DFT results

Q: What does r²SCAN+rVV10 give for tetragonal Ti2Pd3AlI2 (I-4m2) (remark: doubtful: it includes the strain energy of another functional's geometry)?
A: The ΔHf is -0.61 eV/atom.